First-principles data

Crystal & Case & Functional & Remark & Result \\
\hline
Ru(0001), with a full layer of H in fcc hollows & MoO2Cl2 adsorbed, 1.01 nm² cell & transition-state theory on r2SCAN+rVV10 & not checked against measurements; another reaction may be faster & E_a(molecular desorption, 250 °C) in the Arrhenius rate law 0.37 eV; log10(ν_des / s⁻¹) for desorption of the intact molecule at 250 °C 16.2; log10 k_des (k_des in s⁻¹) for desorption of the intact molecule at 150 °C 11.8; log10 k_des (k_des in s⁻¹) for desorption of the intact molecule at 250 °C 12.6 \\
bare TiN(100) & TiCl4 adsorbed on a full inhibitor layer of bis(dimethylamino)dimethylsilane (bound by SiMe2(NMe2)2 → SiC4H12N* + C2H6N*; 1.1 per nm²), 1.78 nm² cell & transition-state theory on optB88-vdW//r2SCAN+rVV10 & not checked against measurements; with estimated vibrations & E_a(molecular desorption, 250 °C) in the Arrhenius rate law 2.63 eV; log10 k_des (k_des in s⁻¹) for desorption of the intact molecule at 150 °C -13.2; log10 k_des (k_des in s⁻¹) for desorption of the intact molecule at 250 °C -7.2; log10 k_des (k_des in s⁻¹) for desorption of the intact molecule at 350 °C -3.1 \\
bare W(110) surface & MoOCl4 adsorbed on a full inhibitor layer of aniline (bound by aniline → C6H6N* + ½ H2; 2.0 per nm²), simulation cell cross-section 1.48 nm² & transition-state theory on rev-vdW-DF2//r2SCAN+rVV10 & not checked against measurements; with estimated vibrations & E_a(molecular desorption, 400 °C) in the Arrhenius rate law 4.92 eV; log10 k_des (k_des in s⁻¹) for desorption of the intact molecule at 250 °C -29.5; log10 k_des (k_des in s⁻¹) for desorption of the intact molecule at 400 °C -18.9; log10 k_des (k_des in s⁻¹) for desorption of the intact molecule at 550 °C -12.2 \\
OH-terminated amorphous SiO₂ (4.1 OH nm⁻²) & Mo(C6H6)2 adsorbed on a full inhibitor layer of acetic acid (bound by AcOH + OH* → C2H3O2* + H2O; 3.4 per nm²), less one molecule per cell,, simulation cell cross-section 1.45 nm² & transition-state theory on optB88-vdW//r2SCAN+rVV10 & not checked against measurements; a structure isn't fully relaxed; one patch of a glass that a learned potential made; the slab has a lower form; with estimated vibrations & E_a(molecular desorption, 250 °C) in the Arrhenius rate law 0.67 eV; log10 k_des (k_des in s⁻¹) for desorption of the intact molecule at 150 °C 8.4; log10 k_des (k_des in s⁻¹) for desorption of the intact molecule at 250 °C 9.9; log10 k_des (k_des in s⁻¹) for desorption of the intact molecule at 350 °C 11.0 \\
amorphous Si3N4 with 4.3 NH2 and 4.3 NH per nm² & octylphosphonic acid adsorbed, 2.33 nm² cell & transition-state theory on ωB97M-V//r2SCAN+rVV10 & not checked against measurements; one patch of a glass that a learned potential made; the slab has a lower form & E_a(molecular desorption, 250 °C) in the Arrhenius rate law 1.81 eV; log10 k_des (k_des in s⁻¹) for desorption of the intact molecule at 150 °C 0.5; log10 k_des (k_des in s⁻¹) for desorption of the intact molecule at 250 °C 4.6; log10 k_des (k_des in s⁻¹) for desorption of the intact molecule at 350 °C 7.4; log10 k_des (k_des in s⁻¹) for desorption of the intact molecule at 450 °C 9.4 \\
amorphous HfO2 with 6.7 OH per nm² & dichlorobis(cyclopentadienyl)hafnium adsorbed on a full inhibitor layer of aniline (bound by aniline + OH* → C6H6N* + H2O; 4.2 per nm²), less one molecule per cell,, 1.19 nm² cell & transition-state theory on ωB97M-V//r2SCAN+rVV10 & not checked against measurements; one patch of a glass that a learned potential made; with estimated vibrations & E_a(molecular desorption, 250 °C) in the Arrhenius rate law 0.98 eV; log10 k_des (k_des in s⁻¹) for desorption of the intact molecule at 150 °C 5.9; log10 k_des (k_des in s⁻¹) for desorption of the intact molecule at 250 °C 8.2; log10 k_des (k_des in s⁻¹) for desorption of the intact molecule at 350 °C 9.7 \\
OH-terminated amorphous Al₂O₃ (7.2 OH nm⁻²) & WCl5 adsorbed on a full inhibitor layer of (dimethylamino)trimethylsilane (bound by SiMe3(NMe2) + H* → SiC3H9* + C2H7N; 2.7 per nm²), simulation cell cross-section 1.11 nm² & transition-state theory on HSE06-D3(BJ)//r2SCAN+rVV10 & not checked against measurements; one patch of a glass that a learned potential made; the slab has a lower form; with estimated vibrations & E_a(molecular desorption, 400 °C) in the Arrhenius rate law 0.72 eV; log10 k_des (k_des in s⁻¹) for desorption of the intact molecule at 250 °C 9.7; log10 k_des (k_des in s⁻¹) for desorption of the intact molecule at 400 °C 11.2; log10 k_des (k_des in s⁻¹) for desorption of the intact molecule at 550 °C 12.2 \\
bare Cu(111) surface & C6H6 adsorbed, simulation cell cross-section 0.88 nm² & transition-state theory on optB88-vdW//r2SCAN+rVV10 & not checked against measurements & E_a(molecular desorption, 250 °C) in the Arrhenius rate law 0.54 eV; log10 k_des (k_des in s⁻¹) for desorption of the intact molecule at 150 °C 8.4; log10 k_des (k_des in s⁻¹) for desorption of the intact molecule at 250 °C 9.7; log10 k_des (k_des in s⁻¹) for desorption of the intact molecule at 350 °C 10.5; log10 k_des (k_des in s⁻¹) for desorption of the intact molecule at 450 °C 11.1 \\